Calculated properties

With ωB97M-V//ωB97X-D3(BJ), we obtain for the gas-phase dissociative electron attachment e⁻ + Pt(OH)(hfac) → Pt(hfac) + OH⁻ (hfac: hexafluoroacetylacetonato) (remark: not checked against measurements) a thermochemical threshold energy at 0 K of 1.67 eV.
Calculations on an O atom (bonded to 1 In and 2 Ga; 3.91 Å from the defect) at interstitial H (charge +1; as a hydroxyl; nearest metals Ga at 2.4 Å, Ga at 2.6 Å, Ga at 2.7 Å, In at 2.8 Å and In at 2.9 Å) in a-In-Ga-O (cation ratio In:Ga = 1:5) with HSE06 on r²SCAN geometries (remark: such values missed their lab check; a learned potential made the glass) yield a quadrupole coupling C_Q of ¹⁷O of 4.09 MHz.
With r2SCAN, we obtain for Pt on Si's site with added H near the interface of Si4O5N2 on Si(001) (3.4 Å into the Si from interface 1) (remark: one site in one model; not checked against measurements) a transition level above valence band of Si (+1/0) of 0.08 eV and a transition level above valence band of Si (0/-1) of 0.41 eV.
Calculations on the band of the rock of CH3 bonded to N (the lower in wavenumber of 2 such; one mode per cell) at the reacting site after the step N-Hf(NH2)(NEtMe)2* + NH3 → N-Hf(NH2)2(NEtMe)* + HNEtMe (earlier: Hf(NEtMe)4 binds at N-H and loses NEtMe as HNEtMe, then NH3 replaces the grafted group's NEtMe with NH2, releasing HNEtMe) on β-Si3N4(0001) with NH2 and NH coverages of 6.0 and 6.0 nm⁻² (1.5 nm² cell) with PBEsol (remark: such values missed their lab check in r2SCAN+rVV10; the product may have lower forms) yield a harmonic wavenumber of 1063 cm-1.